Calculated properties

thortveitite-type Ge<sub>2</sub>O<sub>7</sub>Sc<sub>2</sub> by DFT-r2SCAN -> mean distance from Ge to its 4 nearest neighbours 1.751 Å